Calculated properties

AlCl3, Pb substituting for Al in a sheet, 1 in 8 | r2SCAN+rVV10 | net spin magnetization integrated over the cell 1 μB | maximum atom-resolved spin moment 0.216 μB
Zr5MnSb2 (I4/mcm), (100) face, 11.0-Å-thick slab | DFT-HSE06 (remark: doubtful) | workfunction 3.98 eV
Mg5Ta3N8 (R-3m) | DFT (LDA) | N(E) within ~0.4 eV of EF 0.152 states/eV per atom
Zr5In3 (P6_3/mcm) | DFT (LDA) | N(E) within ~0.4 eV of EF 1.062 states/eV per atom
LiTiP2O7 (P2_1) | mBEEF | maximum atom-resolved spin moment 0.951 μB
Li2OsCl6 (R-3), two-dimensional structure, 1 monolayer | DFT-r2SCAN (remark: doubtful: the run may have ended in a false, metastable or unconverged electronic or spin state) | N(E) within ~0.2 eV of EF 0.504 states/eV per atom
MgSnIn4Se8 (R3m), neutral missing indium atom (6-fold site), calculated in a cell of 28 atoms | TM | N(E) within ~0.4 eV of EF 0.145 states/eV per atom
Sr2Ga2Ge (C2/m), (001) face, 10.5-Å-thick slab | vdW-DF-cx (remark: doubtful: it includes the strain energy of another functional's geometry) | E_surf 0.84 J/m²